Calculated properties

formula, system, functional, remark, harmonic free energy of adsorption at 10 Pa and 200 °C [eV], harmonic free energy of adsorption at 10 Pa and 300 °C [eV], harmonic free energy of adsorption at 10 Pa and 400 °C [eV]
SiH3N(C(CH3)(NCH3))(CH3) adsorbed on Ni/Si-terminated NiSi(010) (axes b < a < c), -, rev-vdW-DF2, this method missed its lab check on binding energies, -0.51, -0.17, 0.16
PhEt adsorbed on Mo(321), PhEt: ethylbenzene, rev-vdW-DF2, this method missed its lab check on binding energies, -1.30, -1.01, -0.72
fluorine adatom on Si-terminated IrSi(011) (axes chosen so that b < a < c), -, r2SCAN+rVV10//rev-vdW-DF2, the same calculation in rev-vdW-DF2 missed its lab check on binding energies, -4.46, -4.25, -4.04
AlCl2I adsorbed on Al-terminated θ-CuAl2(001), -, RPBE//rev-vdW-DF2, the same calculation in rev-vdW-DF2 missed its lab check on binding energies, 0.08, 0.34, 0.60
SiCl₂ adsorbate on a Mo/Si-terminated (110) slab of tetragonal MoSi₂, -, r2SCAN+rVV10//rev-vdW-DF2, the same calculation in rev-vdW-DF2 missed its lab check on binding energies, -1.38, -1.12, -0.87
CH₂CCHCCH on Al/Ni-terminated NiAl(110), -, r2SCAN+rVV10//rev-vdW-DF2, the same calculation in rev-vdW-DF2 missed its lab check on binding energies, -1.92, -1.60, -1.29
CH₂CNH on Si-terminated NiSi₂(111), -, RPBE//rev-vdW-DF2, the same calculation in rev-vdW-DF2 missed its lab check on binding energies, 0.31, 0.60, 0.89
Ta(N(CH3)2)5 adsorbed on Al-terminated Al3Ta(110), -, r2SCAN+rVV10//rev-vdW-DF2, the same calculation in rev-vdW-DF2 missed its lab check on binding energies, 0.57, 0.86, 1.15
WOBr adsorbed on W(110), -, RPBE//rev-vdW-DF2, the same calculation in rev-vdW-DF2 missed its lab check on binding energies, -3.90, -3.60, -3.30
"surface-bound C₂H₆ on (210)-oriented TiSi (silicon termination, axial lengths b < c < a)", -, r2SCAN+rVV10//rev-vdW-DF2, the same calculation in rev-vdW-DF2 missed its lab check on binding energies, 0.64, 0.85, 1.05
SiF2 adsorbed on Si/Ti-terminated Ti5Si3(0001), -, optB88-vdW//rev-vdW-DF2, the same calculation in rev-vdW-DF2 missed its lab check on binding energies; the program warned about an electronic state, -1.31, -1.05, -0.78
Al(C₂H₅)₂F adsorbed on an aluminum-terminated γ-TiAl(110) slab, -, r2SCAN+rVV10//rev-vdW-DF2, the same calculation in rev-vdW-DF2 missed its lab check on binding energies; the slab's lower magnetic state isn't used, -0.41, -0.12, 0.17
Al(EtCp) adsorbed on Al/Co-terminated CoAl(110), -, optB88-vdW//rev-vdW-DF2, the same calculation in rev-vdW-DF2 missed its lab check on binding energies, -1.78, -1.50, -1.23
HCN adsorbed on Si-terminated PtSi(011) (axes b < a < c), -, optB88-vdW//rev-vdW-DF2, the same calculation in rev-vdW-DF2 missed its lab check on binding energies, 0.10, 0.35, 0.60
Al(CH3CH(CH2)CH3)2(CH2CHCH2) adsorbed on Al/Ir-terminated IrAl(110), -, rev-vdW-DF2, "this method missed its lab check on binding energies; a pose with a barely broken bond is lower; some starts fell apart, so it may be short-lived", -1.32, -0.98, -0.64
ZnCl2 adsorbed on Cu(111), -, optB88-vdW//rev-vdW-DF2, "the same calculation in rev-vdW-DF2 missed its lab check on binding energies; some starts fell apart, so it may be short-lived", -0.22, 0.01, 0.23
N₂H₄ on N/Ti-terminated TiN(100), -, rev-vdW-DF2, this method missed its lab check on binding energies, 0.20, 0.45, 0.70
RhF₄ on Al/Rh-terminated RhAl(110), -, rev-vdW-DF2, this method missed its lab check on binding energies, -5.09, -4.80, -4.52
SiH4 adsorbed on Ru/Si-terminated CsCl-type RuSi(110), -, optB88-vdW//rev-vdW-DF2, "the same calculation in rev-vdW-DF2 missed its lab check on binding energies; some starts fell apart, so it may be short-lived", -0.23, 0.01, 0.24
cyclic CH(CH₂CH₃)CH₂CH₂CH₂CH₂CH₂ adsorbed on the Ru(10-11) surface, -, r2SCAN+rVV10//rev-vdW-DF2, the same calculation in rev-vdW-DF2 missed its lab check on binding energies, -0.01, 0.25, 0.50
ZrI4 adsorbed on Si-terminated ZrSi2(021) (axes c < a < b), -, rev-vdW-DF2, "this method missed its lab check on binding energies; some starts fell apart, so it may be short-lived", -0.90, -0.62, -0.35
CH₃CH₂I adsorbed on the Rh(111) surface, -, optB88-vdW//rev-vdW-DF2, the same calculation in rev-vdW-DF2 missed its lab check on binding energies, -0.11, 0.14, 0.38
adsorbed cyclo[C(CH₂CH₃)(SiH₃)CHCHCHCH] on the Ni-terminated δ-Ni₂Si(100) surface (axes b < a < c), -, optB88-vdW//rev-vdW-DF2, the same calculation in rev-vdW-DF2 missed its lab check on binding energies, -1.36, -1.03, -0.72
AlHCl₂ on Al-terminated RuAl(100), -, rev-vdW-DF2, this method missed its lab check on binding energies, -1.16, -0.89, -0.63